Calculated properties

- In₂SeS [R3m]: PBE+D3(BJ) lattice constant a 3.955 Å, unit-cell parameter c 24.62 Å
- In₂GaSb₃ [Pm]: DFT-PBE lattice constant a 7.967 Å, b-axis lattice constant 4.591 Å, unit-cell parameter c 11.25 Å, β angle of the conventional unit cell 90.08 degrees
- Bi2Te3-type indium sesquitelluride, Bi-on-Te substitution (BiTe) (6-fold site), with 8.33% bismuth: PBE+D3(BJ) lattice constant a 4.301 Å, unit-cell parameter c 28.05 Å, average bond length at the dopant site (6 nearest neighbors) 3.133 Å, relative change in mean atomic volume -0.103 %
- Cd₂Zn₂SeTe₃ [Pmm2]: DFT-PBE lattice constant a 4.449 Å, b-axis lattice constant 8.858 Å, unit-cell parameter c 6.319 Å
- Ge₃Si₃N₈ [C2]: DFT-PBEsol lattice constant a 9.365 Å, b-axis lattice constant 6.638 Å, unit-cell parameter c 6.577 Å
- Ga₄Al₂P₃As₃ [P3m1], Si-on-P substitution (SiP) (site 3 of 3), 1/9 substitution: DFT (r2SCAN) lattice constant a 3.920 Å, unit-cell parameter c 19.52 Å, average bond length at the dopant site (4 nearest neighbors) 2.407 Å, relative change in mean atomic volume 0.473 %
- Mo3CP2 [R32], S substituting for C, 1 in 4: DFT-PBEsol lattice constant a 5.440 Å, unit-cell parameter c 9.242 Å, average bond length at the dopant site (6 nearest neighbors) 2.427 Å, relative change in mean atomic volume 2.519 %
- ScInN₂ [P2/m]: DFT (r2SCAN) lattice constant a 5.588 Å, b-axis lattice constant 3.257 Å, unit-cell parameter c 7.971 Å, β angle of the conventional unit cell 90.64 degrees
- In₃GaN₄ [Cm]: DFT-PBEsol lattice constant a 12.65 Å, b-axis lattice constant 3.437 Å, unit-cell parameter c 5.970 Å, mass per unit volume 6.810 g/cc, mean nearest-neighbour distance 2.048 Å, β angle of the conventional unit cell 117.9 degrees
- NiAs-type manganese monoselenide, Co-on-Mn substitution (CoMn), 1/18 substitution: DFT-PBE lattice constant a 3.768 Å, unit-cell parameter c 6.151 Å, average bond length at the dopant site (6 nearest neighbors) 2.627 Å, relative change in mean atomic volume -1.412 %
- rock-salt TiC [Fm-3m]: DFT-PBEsol lattice constant a 4.293 Å, mass per unit volume 5.026 g/cc, mean nearest-neighbour distance 2.147 Å, average distance between C and its 6 nearest neighbours 2.147 Å; vs expt.: a = 4.328 Å (face-centred cubic), density = 4.9 g/cm³ (fibre)
- PtSeTe [P3m1], Cl substituting for Te, 1 in 9: PBE+D3(BJ) lattice constant a 3.906 Å, unit-cell parameter c 4.908 Å, average bond length at the dopant site (3 nearest neighbors) 2.600 Å, relative change in mean atomic volume -0.652 %